When CrMn3Co4S8 (P-4) is calculated with r2SCAN, the average volume per atom is 19.2 A^3/atom.